DFT results

## trigonal Te (space group P3121), interstitial Pd
HSE06 results
distance from the Pd atom to its nearest neighbour, Te (charge +2): 2.54 Å
distance from the Pd atom to its nearest neighbour, Te (charge 0): 2.66 Å